Crystal	Symmetry	Functional	Mean atomic volume [Å³/atom]
Sn2O3	P21/c	HSE06	15.3